CdHgSSe (R3m) / r2SCAN / average volume per atom 27.5 Å3/atom
As2Sb2SeTe2S3, two-dimensional (2D) nanosheet / revPBE (remark: doubtful) / EA 5.01 eV